First-principles data

| Crystal | Symmetry | System | Functional | Calculated gap between filled and empty levels [eV] |
|---|---|---|---|---|
| Eu3GaO6 | Cmc2_1 | neutral V_O (site 4 of 4), 40-atom cell | PBEsol | 0.000 |